DFT results

Calculations on C at a Σ = 13 (510)[001] symmetric tilt GB in face-centred cubic Cu (energetically preferred site, 0.98 nm² of boundary area per solute atom) with r2SCAN yield a closest C-Cu separation at the solute atom of 1.96 angstrom, a net Bader charge of the C solute of -1.04 e and a Voronoi volume VV of solute C of 7.8 Å³.